Simulation summary

- ScPtGe (No. 194): r2SCAN theoretical density 10.00 g/cm3, atomisation energy per atom 5.62 eV per atom, DOS(E_F) 0.406 per eV per atom
- KAu2Zn2Ga (Cmmm): r2SCAN theoretical density 8.66 g/cm3, atomisation energy per atom 2.46 eV per atom, DOS(E_F) 0.39 per eV per atom
- LiTa3H8 (Pm-3m): r2SCAN theoretical density 10.38 g/cm3, atomisation energy per atom 3.85 eV per atom, DOS(E_F) 0.48 per eV per atom
- LaYAl2O6 (Pmn21): PBE theoretical density 5.78 g/cm3, energy above the convex hull of competing phases 30 meV atom⁻¹, atomisation energy per atom 6.67 eV per atom